Simulation summary

[PBE+D3(BJ)] copper(I) iodide (space group P3m1, trigonal), 2D sheet, 1-layer slab: electron affinity χ = 2.69 eV; vs measured: CuI (F-43m): electron affinity = 3 eV
[DFT-PBEsol] TiGeSi (space group C2/c, monoclinic): minimum distance between any two atoms = 2.555 angstrom
[DFT-PBE] V2MnFe (space group P4/mmm), (110) surface, 6.0 Å film (remark: doubtful): D(E) averaged from about 0.2 eV below to about 0.2 eV above EF = 1.015 states/eV per atom, spin polarisation of the electronic states near the Fermi level = -30.29 %, maximum atom-resolved spin moment = 1.125 μB
[DFT (LDA)] AlBN2 (space group P-4m2, tetragonal), with -1.2% equibiaxial strain applied parallel to (001): computed largest energy gap near the Fermi level = 3.083 eV, computed electronic gap between occupied and empty levels = 3.083 eV
[revPBE] copper chromium disulfide (space group R3m, rhombohedral), neutral sulfur vacancy (6-fold site), 28-site supercell: cell spin magnetic moment = 21 μB, maximum atom-resolved spin moment = 2.976 μB
[DFT-PBEsol] Cr3Se4 (space group C2/m, monoclinic), (001) slab, 16.8 Å thick film: D(E) averaged from about 0.2 eV below to about 0.2 eV above EF = 0.436 states/eV per atom, spin polarisation of the electronic states near the Fermi level = 31.91 %, maximum atom-resolved spin moment = 3.151 μB
[RPBE] simple cubic silicon: D(E) averaged from about 0.4 eV below to about 0.4 eV above EF = 0.471 states/eV per atom
[DFT-r2SCAN] AlGa5As6 (space group Cm, monoclinic): harmonic mean of the directional hole effective masses = 0.116 m0
[HSE06@PBE] zinc-blende AlAs (space group F-43m), (110) surface, 14.2 Å film: valence band maximum below the vacuum level = 5.73 eV; vs measured: AlAs (F-43m): ionisation energy = 6 eV
[DFT-PBEsol] In4Ga2P3Sb2As (space group Cm): formation energy per atom = -0.15 eV per atom
[DFT-r2SCAN] yttrium niobate (space group P2/c, monoclinic), (001) slab, 10.6 Å thick film: valence band maximum below the vacuum level = 7.50 eV
[DFT-PBE] Mo2SSeTe2 (space group Cm, monoclinic): computed largest energy gap near the Fermi level = 0.513 eV, computed electronic gap between occupied and empty levels = 0.513 eV